crystal, space group, functional, remark, result
TlIO3 (thallium(I) iodate), R3m, r2SCAN, without LO-TO splitting, maximum zone-center phonon frequency (no LO-TO splitting) 748 cm-1
KSr3PaO6, R-3c, r2SCAN, -, net magnetic moment μ 0.0 μB/atom
H4 Ir1 Ra2, P4_2/mnm, r2SCAN, -, formation energy per atom -0.5 eV per atom
K3Nb3O6(BO3)2, P31m, "r²SCAN, of the electrons alone, at long wavelengths", -, birefringence δ 0.006; refractive index (RI) 2.034